PBE run on Sm4Cr3P6 (R-3m) finished: energy of formation = -0.03 eV/atom